Calculated properties

| Compound | Symmetry | Functional | Cell parameter a [Å] | b-axis lattice constant [Å] | Lattice constant c [Å] | Mass density [g cm⁻³] | Average nearest-neighbor distance [Å] | Shortest P–neighbor distance in the first coordination shell [Å] |
|---|---|---|---|---|---|---|---|---|
| In6PSb5 | C222 | DFT (r2SCAN) | 6.447 | 19.31 | 6.448 | 5.497 | 2.735 | 2.613 |